DFT results

formula & case & method & remark & result \\
\hline
Y,Ta-codoped polar orthorhombic Hf0.5Zr0.5O2 (Pca2₁) with 6.25% Y and 6.25% Ta on the cation sites & stress-free, one quasi-random Hf14Zr14Y2Ta2O64 cell, uniform polarization reversal with oxygen crossing the cation planes, through Pbcm & r2SCAN+rVV10 & - & average anion displacement during polarization switching, measured against the cations 0.698 angstrom; path-averaged dynamical charge of the anion -2.03 e \\
MoO2Cl2 adsorbed on bare GaN(10-10) & coverage 1.01 per nm², intact & r2SCAN+rVV10 & not checked against measurements; partly dissociated, with a bond stretched by over 18%; at best metastable, as a reacted form is lower in r2SCAN+rVV10 & adsorption energy E_ads (negative = exothermic) -3.07 eV \\